DFT results

With rev-vdW-DF2, we obtain for RuCp2 adsorbed on Ru(0001) precovered with 3.8 NH per nm² (slab area 1.59 × 10⁻¹⁴ cm² per cell) a q_Bader(ads) of 0.00 e, a change in work function due to adsorption of -0.22 eV and a highest harmonic wavenumber of the adsorbate of 3149 cm⁻¹. With rev-vdW-DF2, we obtain for N2 adsorbed on Mo(110) already carrying 5.3 CN adsorbates per square nanometre (slab area 1.12 × 10⁻¹⁴ cm² per cell) a q_Bader(ads) of -1.22 e, a change in work function due to adsorption of 0.10 eV and a highest harmonic wavenumber of the adsorbate of 1243 cm⁻¹.